Calculated properties

transition-state theory on rev-vdW-DF2//r2SCAN+rVV10 gives the reaction O-H* + Si3H8 → O-SiH(SiH3)2* + H2 on a-HfO2 slab with 6.7 surface OH per nm² (1.19 nm² cell, gas at 10 Pa) (remark: this method missed its lab check on sticking probabilities; one patch of a glass that a learned potential made) an Arrhenius E_a of the reaction from the adsorbed state at 250 °C of 0.91 eV, a log10 k_fwd (k_fwd in s⁻¹, adsorbed reactant) at 250 °C of 2.2, a log k_b (base 10, backward reaction, s⁻¹) at 250 °C of -5.1 and a log10 of the reactive uptake coefficient at 250 °C of -9.6.